First-principles data

RaThSbS (space group P4/nmm) was studied in r²SCAN+rVV10, where its mass density equals 7.65 g cm⁻³, its decomposition energy (negative if stable) equals 52 meV atom⁻¹, its energy of cohesion equals 5.11 eV atom⁻¹ and its density of states at the Fermi level equals 0.36 per eV per atom.